- TlCu2InCl6 in R-3: DFT (r2SCAN) cell volume per atom 27.6 Å³ per atom
- rhombohedral Y₃Sc₃Al₂N₈ in R3m, rhombohedral: hybrid DFT (HSE06) formation energy -1.65 eV atom⁻¹
- orthorhombic Ta₃Ru₃Pd₂ in Pmmm, orthorhombic, -1.5% equibiaxial strain in (100): PET-OMat-S (machine-learned potential) cell volume per atom 15.4 Å³ per atom
- monoclinic Sc₃Ag₂Si₄ in C2/m, monoclinic: DFT (r2SCAN) Ag-site bond length averaged over the 3 nearest neighbours 2.470 Å
- YGeTaO6 in P42nm: DFT (r2SCAN) c13 134.7 GPa, c33 466.7 GPa, c44 77.90 GPa, Poisson's ratio νH in the Hill approximation 0.299, longitudinal acoustic velocity (polycrystalline average) 7.089 km/s, transverse elastic wave velocity in the polycrystal 3.794 km/s
- Sr2AuAl in Amm2: DFT (r2SCAN) formation energy -0.52 eV atom⁻¹
- tetragonal Nb₄VRh₅ in P4/mmm, tetragonal, +0.75% equibiaxial strain in (001): DFT (r2SCAN) (remark: doubtful) strain energy Es 1.953 meV atom⁻¹
- tetragonal PdIn₂ in I4/mcm, tetragonal: DFT (LDA) DOS within ~0.4 eV of EF 0.402 states/eV per atom
- tetragonal hafnium silicon telluride in P4/nmm, tetragonal: WC DOS within ~0.2 eV of EF 0.192 states/eV per atom
- Cr7Sn in Pm-3: MACE-MPA-0 (machine-learned potential) longitudinal acoustic velocity (polycrystalline average) 6.077 km/s, transverse elastic wave velocity in the polycrystal 3.080 km/s, θD from the mean sound velocity 441.8 K
- LaYScAlO6 in R3, -1.5% uniaxial strain along [11-20], other dimensions held: r²SCAN+rVV10 strain energy Es 2.986 meV atom⁻¹, uniaxial stress (+ tensile, − compressive) -4.791 GPa
- tetragonal K₃SiBr₇ in P4/mbm, tetragonal: HSE06@PBE calculated band gap Eg 2.96 eV